DFT results

clean Cu(111), NH3 adsorbed on a full inhibitor layer of aniline (bound by aniline → C6H6N* + ½ H2; 5.4 per nm²), 1.48 nm² periodic slab model | rev-vdW-DF2//r²SCAN+rVV10 (remark: r2SCAN+rVV10 missed its lab check on layers' densities and losses; the reference surface relaxed to a lower form) | molecular adsorption energy (negative if bound) -0.07 eV
amorphous SiO2 with 4.1 OH per nm², Mo(CO)6 adsorbed on a full inhibitor layer of (dimethylamino)trimethylsilane (bound by SiMe3(NMe2) + H* → SiC3H9* + C2H7N; 2.8 per nm²), 1.45 nm² cell | r²SCAN+rVV10 (remark: not checked against measurements; one patch of a glass that a learned potential made; the slab has a lower form) | molecular adsorption energy (negative if bound) -0.55 eV
TiN(111), with a full layer of O in the places of the next N, and H on one O in three, carrying the product of O-H* + RuCp2 → O-Ru(C5H5)* + CpH, H2 adsorbed, 0.93 nm² periodic slab model | r²SCAN+rVV10 (remark: not checked against measurements) | molecular adsorption energy (negative if bound) -0.11 eV
clean W(110), Mo(C6H6)2 adsorbed on a full inhibitor layer of bis(dimethylamino)dimethylsilane (bound by SiMe2(NMe2)2 → SiC4H12N* + C2H6N*; 1.3 per nm²), 1.48 nm² periodic slab model | r²SCAN+rVV10 (remark: not checked against measurements; a structure isn't fully relaxed) | molecular adsorption energy (negative if bound) -0.63 eV
clean Ru(0001), H2O adsorbed on a full inhibitor layer of HCOOH (bound by HCOOH → CHO2* + ½ H2; 7.6 per nm²), 1.57 nm² periodic slab model | RPBE//r²SCAN+rVV10 (remark: r2SCAN+rVV10 missed its lab check on layers' densities and losses) | molecular adsorption energy (negative if bound) 0.13 eV
clean Mo(110), MoO2Cl2 adsorbed on a full inhibitor layer of methoxytrimethylsilane (bound by SiMe3(OMe) → SiC4H11O* + ½ H2; 2.6 per nm²), 1.54 nm² periodic slab model | optB88-vdW//r²SCAN+rVV10 (remark: not checked against measurements) | molecular adsorption energy (negative if bound) -4.17 eV
a-TiO2 with a surface OH coverage of 4.1 per nm², bis(tert-butylimido)bis(dimethylamido)molybdenum adsorbed, 1.46 nm² periodic slab model | r²SCAN+rVV10 (remark: not checked against measurements; one patch of a glass that a learned potential made) | molecular adsorption energy (negative if bound) -1.87 eV
amorphous Al2O3 with 7.2 OH per nm², HfCl4 adsorbed on a full inhibitor layer of aniline (bound by aniline + OH* → C6H6N* + H2O; 4.5 per nm²), less one molecule per cell,, 1.11 nm² cell | rev-vdW-DF2//r²SCAN+rVV10 (remark: not checked against measurements; one patch of a glass that a learned potential made; the slab has a lower form) | molecular adsorption energy (negative if bound) -1.10 eV
amorphous Si3N4, surface groups: 4.3 NH2/nm² + 4.3 NH/nm², chlorotrimethylsilane adsorbed, 1.16 nm² periodic slab model | r²SCAN+rVV10 (remark: not checked against measurements; one patch of a glass that a learned potential made; the slab has a lower form) | molecular adsorption energy (negative if bound) -0.55 eV
a-HfO2 with a surface OH coverage of 6.7 per nm², tetrakis(dimethylamido)molybdenum adsorbed, 1.19 nm² periodic slab model | r²SCAN+rVV10 (remark: not checked against measurements; a structure isn't fully relaxed; one patch of a glass that a learned potential made) | molecular adsorption energy (negative if bound) -1.51 eV
amorphous Si2N2O surface model with NH2, OH and NH groups at respective areal densities of 1.7, 3.4 and 3.4 nm⁻², BCl3 adsorbed, 1.18 nm² periodic slab model | optB88-vdW//r²SCAN+rVV10 (remark: not checked against measurements; includes a surface proton's move; one patch of a glass that a learned potential made; the slab has a lower form) | molecular adsorption energy (negative if bound) -1.58 eV
clean C54-TiSi2(001) surface, ethanol adsorbed, 1.57 nm² periodic slab model | RPBE//r²SCAN+rVV10 (remark: not checked against measurements; the slab has a lower form) | molecular adsorption energy (negative if bound) -0.49 eV
OH/H-terminated Si(100)-(2×1) (one of each per dimer, all OH on the same side of the dimer row), bis(ethylcyclopentadienyl)ruthenium adsorbed on a full inhibitor layer of (dimethylamino)trimethylsilane (bound by SiMe3(NMe2) + H* → SiC3H9* + C2H7N; 3.4 per nm²), less one molecule per cell,, 1.18 nm² periodic slab model | rev-vdW-DF2//r²SCAN+rVV10 (remark: not checked against measurements) | molecular adsorption energy (negative if bound) -0.88 eV
a-Ta2O5 with a surface OH coverage of 4.7 per nm², tetrakis(dimethylamido)hafnium adsorbed on a full inhibitor layer of butanethiol (bound by BuSH + OH* → C4H9S* + H2O; 3.1 per nm²), 1.27 nm² periodic slab model | HSE06-D3(BJ)//r²SCAN+rVV10 (remark: not checked against measurements; one patch of a glass that a learned potential made; the slab has a lower form) | molecular adsorption energy (negative if bound) -1.52 eV